Ru (P63/mmc), Ir on Ru's site at the I2 stacking fault on (0001) by DFT (r2SCAN) (remark: this method missed its lab check) => Δγ per 1% of sites (dilute random solution estimate) -4.3 mJ/m²
dissociative electron ionisation of an isolated FeH(CO)₃ molecule giving neutral Fe(CO)₃, H⁺ and 2 outgoing electrons by PBE0-D3(BJ)//ωB97X-D3(BJ) (remark: not checked against measurements) => thermodynamic threshold energy at 0 K 16.15 eV
clean C54-TiSi₂(001) surface, reaction hexyne → C6H9* + H* (by C-H scission; hexyne = 3-hexyne), lateral cell area: 1.57 nm² by r2SCAN+rVV10 (remark: the slab has a lower form) => d_TS(C–H) of the bond cleaved in the reaction 1.76 angstrom, lower bound on the magnitude of the imaginary vibrational frequency at the transition state 797 cm-1, ZPE correction to E_TS (reference: separated reactants) -0.15 eV
amorphous InGaZnO4 (cooled at 3 K/ps), O atom (bonded to 1 In, 2 Ga and 1 Zn; 3.43 Å from the defect) at an O vacancy holding one H (charge -1; as H on metal; the missing O was bonded to 1 In, 1 Ga and 2 Zn; nearest metals Zn at 1.6 Å, Zn at 1.9 Å, Ga at 2.2 Å, In at 2.6 Å and Ga at 3.0 Å) by DFT (r2SCAN) (remark: such values missed their lab check; a learned potential made the glass; metals trap two of the electrons, and in HSE06 such forms are almost never as stable as charge +1; the sign means little, as η is near 1) => ¹⁷O QCC (C_Q) 2.53 MHz, electric field gradient asymmetry parameter 0.99
amorphous Al2O3 with 7.2 OH per nm², reaction O-H* + MoOF4 → O-MoOF3* + HF at a full inhibitor layer of acetic acid (bound by AcOH + OH* → C2H3O2* + H2O; 5.4 per nm²), less one molecule per cell,, 1.11 nm² cell, gas at 10 Pa by transition-state theory on rev-vdW-DF2//r2SCAN+rVV10 (remark: not checked against measurements; one patch of a glass that a learned potential made; the reference layer relaxed to a lower form; the slab has a lower form; with estimated vibrations) => Arrhenius activation energy referenced to the adsorbed state at 400 °C 1.70 eV, log10[k(400 °C)/s⁻¹] for the adsorbed precursor state reacting 0.5, log10 of the rate constant of the reverse reaction in s⁻¹ at 400 °C 9.1, base-10 logarithm of the reactive sticking coefficient, 400 °C -11.3
palladium monosilicide (Pnma), carbon interstitial by DFT (r2SCAN) (remark: not checked against measurements) => formation energy relative to the most stable C site in the extreme Pd-rich limit, where a native defect has zero formation energy 0.11 eV, formation energy relative to the most stable C site in the extreme Si-rich limit, where a native defect has zero formation energy 1.63 eV, formation energy relative to the most stable C site, at the midpoint of the chemical potential range 0.87 eV
gas-phase reaction Hf(OMe)3(OEt) → Hf(OH)(OMe)3 + C2H4 by r2SCAN-D4//PBE0-D3(BJ) (remark: not checked against measurements) => ΔH(298 K) of reaction 68.0 kJ mol⁻¹
Hf substituting for one Mo atom at a depth of 4.4 Å in Mo(110) by rev-vdW-DF2 => height of the hafnium atom over the uppermost atoms of the pristine surface -4.35 angstrom, deviation of the hafnium atom from the regular lattice position 0.02 angstrom, minimum Hf–Mo interatomic distance 2.77 angstrom, Bader net atomic charge Q(Hf) 1.03 e, Δr_max (host atoms) 0.07 angstrom
the aqueous equilibrium [Si(OH)4] + C6H6O3 ⇌ [Si(C6H5O3)(OH)3] + H2O, ligand, in any protonation state: maltolate by ωB97M-V/SMD//B3LYP-D4 with 12 explicit outer waters (remark: not checked against measurements, and ωB97M-V/SMD's mean absolute error on binding constants is 1.8 log units) => log10(K_eq) at T = 25 °C -1.8, ΔG°_rxn(25 °C) 10.1 kJ mol⁻¹
amorphous Si4O5N2, reaction Si-N + H2O → Si-OH + H-N of one molecule with one Si-N bond, at one 1.73 Å bond picked as typical, with the attacked Si bonded to 2 O and 2 N, and the leaving N to 3 Si at angles of 107° and 129° to the bond, in the product by r2SCAN+rVV10 (remark: a learned potential made the glass; the attacked bond doesn't fully break) => Si–N distance for the scissile bond (attacked to departing atom) 1.91 angstrom, Si–O distance (attacked atom to the molecule's O) 1.72 angstrom, distance of the transferred hydrogen atom from the molecule's oxygen atom 2.00 angstrom, distance between the leaving-group nitrogen and the transferring hydrogen 1.05 angstrom
prereaction adduct in the vapor-phase silylation MoCl₄ + SiH₄ → Mo(SiH₃)Cl₃ + HCl, triplet electronic state by ωB97X-D3(BJ) => ΔS(298 K, 1 bar) relative to separated reactants -118.9 J/(mol K), length of the extra molybdenum-hydrogen bond connecting the two reaction partners 2.01 angstrom, Mo-H MBO (additional reactant–reactant bond) 0.23, Hirshfeld charge of the first reactant fragment -0.07 e, total spin population on the atoms of the first reactant 1.98
(OH + H)/Ge(100)-(2×1) with one pair on every dimer and all pairs oriented alike along the row, band of the antisymmetric C-H stretch of CH2 bonded to C and N (2 modes per cell) at the reacting site after the step O-H* + Hf(NEtMe)4 → O-Hf(NEtMe)3* + HNEtMe, lateral cell size 1.3 nm² by DFT (PBEsol) (remark: not checked against measurements; the product may have lower forms) => per-cell infrared absorption intensity for light polarized normal to the surface 59 km/mol
CH₃C(O)CHCCH₂ adsorbate on the Al/Ir-terminated IrAl(110) facet by optB88-vdW//rev-vdW-DF2 (remark: the same calculation in rev-vdW-DF2 missed its lab check) => adsorption energy ΔE_ads (exothermic negative) -2.74 eV, formation energy w.r.t. CH₄(g) + H₂O(g) + H₂(g) 4.41 eV
hydroxyl-covered monoclinic HfO₂(-111) with OH densities of 2.3 nm⁻² (terminal) and 2.3 nm⁻² (bridging), surface Hf atom (bonded to 6 O, and to N of the adsorbate; 1.8 Å below the adsorbate-free surface's top heavy atom; one of 2 alike) beside the adsorbed product of the step O-Hf(NMe2)3* + O3 → O-Hf(NMe2)2(NMeCH2-OOOH)* (earlier: Hf(NMe2)4 binds at O-H and loses NMe2 as HNMe2), adsorbate coverage of 0.76 per nm² by r2SCAN+rVV10 (remark: the product may have lower forms) => min. Hf-O bond distance 2.08 angstrom, d_max(Hf–O) 2.27 angstrom, distance from surface Hf to the bonded N atom of the adsorbate 2.41 angstrom
gas-phase dissociative ionization e⁻ + TiCpMe2 → TiMe2⁺ + Cp + 2 e⁻ by ωB97M-V//ωB97X-D3(BJ) (remark: not checked against measurements; unsure, as CCSD(T) disagrees) => thermodynamic threshold energy at 0 K 10.76 eV
monoclinic (P21/c) HfO2 with N on 3.12% of the anion sites and compensating vacancies on 1.56% of the O sites, stress-free, Hf32O61N2 cell by DFT-LDA (remark: not checked against measurements) => smallest of the three pseudocubic lattice parameters 5.060 angstrom, intermediate axis length of the pseudocubic unit cell 5.136 angstrom, longest cell edge in the pseudocubic setting 5.225 angstrom
silicon (Fd-3m), interstitial cobalt atom at a 30° Shockley partial dislocation, Burgers vector 1/6⟨112⟩, line along ⟨110⟩, glide plane (111), core structure: glide set, with its core atoms paired along the line, one defect per 15.4 Å of line by DFT (r2SCAN) (remark: this method missed its lab check; for the charge and state that HSE06 prefers) => E_b to the dislocation (q = +1, E_b > 0 attractive) 0.14 eV, E_b to the dislocation (q = 0, E_b > 0 attractive) 0.64 eV, E_b to the dislocation (q = -1, E_b > 0 attractive) 0.92 eV
diffusion of the interstitial H along the Σ9 (221)[1-10] symmetric tilt grain boundary in CsCl-type NiAl by RPBE (remark: not checked against measurements) => migration energy barrier in the [1-10] direction 0.38 eV, migration energy barrier in the [11-4] direction 0.63 eV, lowest-direction migration energy relative to bulk -0.12 eV, migration barrier in the easiest direction minus the bulk's, plus the segregation energy -0.64 eV
molybdenum phosphide (P-6m2), freestanding 0.8-nm-thick (0001)-oriented thin film, 5 atomic planes, Mo termination on each side, ordered Cl adsorption on the top surface at 5.5 atoms nm⁻² by PBEsol on rescaled r2SCAN geometries (remark: not checked against measurements; the adsorbed atoms are so close that they probably repel and overlap) => adsorption energy per Cl atom relative to ½ Cl₂ (negative = bound, no ZPE) -3.29 eV
niobium monocarbide (Fm-3m), tungsten on the niobium site by DFT (r2SCAN) (remark: not checked against measurements) => W impurity formation energy, referenced to bulk W and bulk Nb 1.75 eV
the aqueous cleavage of the Hf-O bond of Hf(OH)3-OHf(OH)3 (a cluster model of HfO2) by H2SO4, 3 further explicit waters, etchant at 1 mol/L, its parts already together, a path on which the metal first binds the new group by LC-ωPBE-D3(BJ)/SMD//B3LYP-D4 (remark: this method missed its lab check; the metal has fewer neighbors than in many solids, so may react far more easily than its film; the metal may hold too few waters; ωB97M-V's barriers on metals are below measured ones; forms with a further bridge, which can be much lower, were left out) => Δ‡G at 25 °C (greatest increase from the reactants or any preceding local minimum) 58.1 kJ mol⁻¹, log10 k (Eyring, per bond, k in s⁻¹, 25 °C, 1 M preassociated etchant) 2.6
hafnium diarsenide (Pnma), DFT-r2SCAN optimised structure, b_0 < a_0 < c_0 by DFT (r2SCAN) => G/A (ballistic) across (001) 0.0506 ×10¹⁵ S/m², G/A (ballistic) across (100) 0.0975 ×10¹⁵ S/m², G/A (ballistic) across (010) 0.0701 ×10¹⁵ S/m², G/A (ballistic) across (110) 0.0802 ×10¹⁵ S/m², G/A (ballistic) across (101) 0.0860 ×10¹⁵ S/m², G/A (ballistic) across (011) 0.0688 ×10¹⁵ S/m²
the gas-phase dissociation Zn(CH2tBu)Cl → ZnCl + CH2tBu by ωB97M-V//ωB97X-D3(BJ) (remark: not checked against measurements) => 0 K bond dissociation energy 3.12 eV
gaseous Al(vinyl)Cl, name: chloro(vinyl)aluminium by ωB97M-V without VV10//ωB97X-D3(BJ) (remark: not checked against measurements) => static electronic polarizability (α_xx + α_yy + α_zz)/3 11.2 Å3